{"formula": "Pd₇Au₂O₁₀", "sg": "No. 80", "case": "(132) facet", "xc": "DFT (r2SCAN)", "surface energy [J m-2]": 1.1}
{"formula": "ZnInAl₂As₃Se", "sg": "No. 25", "case": "temperature: 300", "xc": "Boltzmann equation in PET-MAD, on a structure that the potential relaxed and DFT didn't", "MLIP-BTE fraction of phonon thermal conductivity arising from intermode tunneling at 300 K [%]": 0.56, "four-phonon scattering fraction for heat-carrying phonons at 300 K (BTE, MLIP) [%]": 9.4, "Λ at κ_cum/κL = 0.5 (MLP-based phonon BTE, 300 K) [nm]": 155.1, "lattice thermal conductivity κa at 300 K (Boltzmann transport, ML potential) [W/mK]": 12.47, "BTE-calculated LTC along the b axis at 300 K using a machine-learning force field (MLFF) [W/mK]": 16.05, "c-axis phonon thermal conductivity κph at T = 300 K (Boltzmann transport equation, MLFF) [W/mK]": 7.51}
{"formula": "BaMg₂BiSb", "sg": "No. 62", "case": "(103) facet", "xc": "DFT (r2SCAN)", "remark": "perhaps lowered by a distortion", "surface energy [J m-2]": 0.6}
{"formula": "LuZrCdTl₅", "sg": "No. 47", "xc": "DFT (r2SCAN)", "net spin moment [μB/atom]": 0.0}
{"formula": "K₄Ni₃Si₁₂P₈", "sg": "No. 223", "xc": "DFT (r2SCAN)", "high-frequency dielectric constant ε∞ (r2SCAN)": 22.52}
{"formula": "ordered In₀.₅Ga₀.₁₂₅Al₀.₃₇₅TeI₀.₅Br₀.₅", "sg": "No. 156", "xc": "r2SCAN+rVV10", "net spin moment [μB/atom]": 0.0}
{"formula": "CaTa₂N₄", "sg": "No. 166", "xc": "rev-vdW-DF2", "net spin moment [μB/atom]": 0.0}
{"formula": "Rb8Ta6O19", "sg": "I4/m", "xc": "DFT (r2SCAN)", "net spin moment [μB/atom]": 0.0}
{"formula": "MgCd2ZnSb4", "sg": "P21", "xc": "hybrid DFT (HSE06)", "calculated VBM–CBM gap [eV]": 0.7}
{"formula": "LaIr₃B₂", "sg": "No. 191", "case": "(112̄2) facet", "xc": "DFT (r2SCAN)", "surface energy [J m-2]": 1.6}
{"formula": "SnS", "sg": "No. 198", "case": "(210) facet", "xc": "r2SCAN+rVV10", "surface energy [J m-2]": 0.4}
{"formula": "CdIn₆Sb₄Se₄", "sg": "No. 216", "xc": "r2SCAN+rVV10", "cell volume per atom [A^3/atom]": 34}
{"formula": "Ta₂V₄O₉", "sg": "No. 150", "xc": "r2SCAN+U with independent particles and r2SCAN+U's gap, where absorption reaches 1 per μm", "remark": "by direct transitions alone, 0.05 eV above the indirect gap", "threshold energy hν for an absorption coefficient of 1 per micron [eV]": 1.46}
{"formula": "CsTi₂SbO₆", "sg": "No. 146", "xc": "DFT (r2SCAN)", "formation energy per atom [eV per atom]": -2.7}
{"formula": "SmCu₃Al₄O₁₂", "sg": "No. 204", "xc": "r2SCAN+U", "ρ [g/cm3]": 5.86, "signed distance to the hull of all other phases (positive above) [meV per atom]": 12}
{"formula": "PbTe₂", "sg": "No. 205", "case": "temperature: 300", "xc": "Boltzmann equation in r2SCAN", "isotropic average of the lattice thermal conductivity tensor at 300 K (Boltzmann transport, r2SCAN meta-GGA) [W/mK]": 0.41, "smallest principal value of the lattice thermal conductivity tensor at 300 K from the Boltzmann transport equation with r²SCAN [W/mK]": 0.41, "r2SCAN Boltzmann-transport lattice thermal conductivity anisotropy (highest/lowest direction) at 300 K": 1.00, "mean phonon Γ/ω (r2SCAN, 300 K) [%]": 7.2}
{"formula": "TbCu3FeTi3O12", "sg": "R-3", "xc": "r2SCAN+U", "formation energy per atom [eV per atom]": -2.4}
{"formula": "Cs₃SrSiS₄Br", "sg": "No. 14", "case": "temperature: 300, mass of: Br, mass: 126.9", "xc": "Boltzmann equation in r2SCAN, with Br's mass set to 126.9", "average lattice thermal conductivity at 300 K (BTE, r2SCAN) with the atomic mass of one element changed [W/mK]": 0.22, "phonon thermal conductivity κph in the highest-κ direction at 300 K, from the Boltzmann equation with r2SCAN and a modified mass for one element [W/mK]": 0.25, "r2SCAN BTE phonon thermal conductivity κph in the direction of poorest heat conduction at 300 K, with one element assigned a different mass [W/mK]": 0.16, "κ_lat anisotropy ratio (max/min) at 300 K from the r2SCAN phonon BTE with mass substitution on a single element": 1.53, "mean phonon thermal conductivity of the isotopically pure crystal at 300 K from the Boltzmann transport equation in r2SCAN, with the mass of one element altered [W/mK]": 0.22, "mean relative phonon linewidth at 300 K (BTE, r2SCAN, one element's mass changed) [%]": 7.94}
{"formula": "Ti5Si3", "sg": "P63/mcm", "case": "(10-11) surface", "xc": "DFT (r2SCAN)", "work function φ [eV]": 3.5, "experimental value": "Ti5Si3 (P63/mcm): work function = 3.71 eV"}
{"formula": "TaPdPt₂", "sg": "No. 11", "case": "(101̄) facet", "xc": "DFT (r2SCAN)", "work function φ [eV]": 4.8}
{"formula": "HfNiSi", "sg": "No. 189", "xc": "DFT (r2SCAN)", "net spin moment [μB/atom]": 0.0}
{"formula": "InSn₄", "sg": "No. 191", "xc": "DFT (PBEsol)", "cell volume per atom [A^3/atom]": 27}
{"formula": "TlCoPO₄", "sg": "No. 4", "case": "temperature: 300", "xc": "Boltzmann equation in r2SCAN+U", "remark": "without scattering by spins", "directionally averaged κL at 300 K (BTE, r2SCAN+U) [W/mK]": 0.60, "smallest principal value of the lattice thermal conductivity tensor at 300 K from the Boltzmann transport equation with r²SCAN+U [W/mK]": 0.50, "lattice thermal conductivity anisotropy κ_max/κ_min at 300 K (r2SCAN+U, BTE)": 1.41}
{"formula": "GeS₂", "sg": "No. 137", "xc": "r2SCAN+rVV10", "frequency of the softest optical mode at the Brillouin-zone center [cm-1]": 35, "max. Gamma-point phonon frequency (incl. LO/TO splitting) [cm-1]": 434, "largest principal static dielectric constant": 7.8}
{"formula": "Sn6SiO8", "sg": "P63mc", "xc": "DFT (r2SCAN)", "formation energy per atom [eV per atom]": -1.7}
{"formula": "AgMg2AlS4", "sg": "Pmn21", "xc": "HSE06+D3", "calculated VBM–CBM gap [eV]": 3.9}
{"formula": "Ac₅Pb₃Ge", "sg": "No. 193", "case": "(101̄2) facet", "xc": "DFT (r2SCAN)", "remark": "perhaps lowered by a distortion", "surface energy [J m-2]": 0.7}
{"formula": "CuScTe₂", "sg": "No. 156", "case": "(011̄2) facet", "xc": "DFT (r2SCAN)", "surface energy [J m-2]": 0.3}
{"formula": "Rb7Na6Cu30Au14", "sg": "P4/mmm", "case": "wavelength: 633, thickness: 10", "xc": "r2SCAN, from the optical spectrum", "plasma frequency of the conduction electrons [eV]": 3.91}
{"formula": "AgCuAl2Se4", "sg": "I-42m", "xc": "DFT (r2SCAN)", "lattice thermal conductivity along the c axis at 300 K (BTE, r2SCAN) [W/mK]": 1.64}
{"formula": "La2Sc3O7", "sg": "C2/m", "xc": "DFT (r2SCAN)", "formation energy per atom [eV per atom]": -3.7}
{"formula": "TiVMnFe₅", "sg": "No. 123", "xc": "DFT (r2SCAN)", "cell volume per atom [A^3/atom]": 12}